At the HSE06+D3 level, orthorhombic AuNCO (No. 63) (on the lattice of AgNCO) (remark: doubtful: it relaxed to a cell whose proportions differ from the given one's by over 8%) shows a calculated smallest direct gap of 2.244 eV.

At the mBEEF level, cubic cadmium peroxide (-3.6% biaxial strain in the (110) plane) shows a calculated smallest direct gap of 2.158 eV.

At the WC level, orthorhombic ordered AlP₀.₂₅As₀.₇₅ (No. 38) shows a calculated smallest direct gap of 1.290 eV.

According to PBEsol, RbNa2TeH (P4/mmm) has a calculated smallest direct gap of 2.472 eV.

According to PBEsol+D3, zinc-blende MgSe (F-43m) (+2.25% biaxial strain in the (111) plane, other dimensions held) has a calculated smallest direct gap of 2.417 eV. Measurements on unstrained MgSe (zinc blende, F-43m) find a band gap of 4.05 eV (300 K).

At the HSE06 level, rhombohedral K₂PbGeBr₆ (No. 146) shows a calculated smallest direct gap of 2.890 eV.

At the HSE06 level, monoclinic PbCd₃S₄ (No. 8) (+2% biaxial strain in the (100) plane) shows a calculated smallest direct gap of 2.676 eV, a strain energy Es of 4.016 meV atom⁻¹ and a mean in-plane stress σ∥ (positive = tensile) of 1.133 GPa.

At the r²SCAN level, tetragonal NaMg₂AlTe₄ (No. 121) (at 1.5 GPa) (remark: doubtful: it relaxed to a cell whose proportions differ from the given one's by over 8%) shows a calculated smallest direct gap of 2.943 eV.

According to r²SCAN, InLaTe2 (R3m) has a calculated smallest direct gap of 1.759 eV.

According to DD-r2SCANH, rhombohedral Be₂Cd₃Se₅ (No. 160) has a calculated smallest direct gap of 2.298 eV.

At the TASK level, trigonal Sr₃SeTe₂ (No. 164) shows a calculated smallest direct gap of 3.857 eV.

At the PBEsol level, tetragonal TlInSeCl₆ (No. 82) (-1.6% uniaxial strain along [001]) shows a calculated smallest direct gap of 2.229 eV.

According to HSE06, monoclinic In₂Ga₂AsSbP₂ (No. 6) (at 2 GPa) has a calculated smallest direct gap of 0.776 eV.

According to PBEsol+D3, orthorhombic Na₂CdPbS₂Se₂ (No. 42) has a calculated smallest direct gap of 0.358 eV.

According to HSE06, CuAu-ordered copper gallium ditelluride has a calculated smallest direct gap of 0.724 eV. Measurements on CuGaTe2 (chalcopyrite, I-42d) find a band gap of 1.23 eV.

According to r²SCAN, orthorhombic TlHBr (No. 71) has a calculated smallest direct gap of 3.329 eV.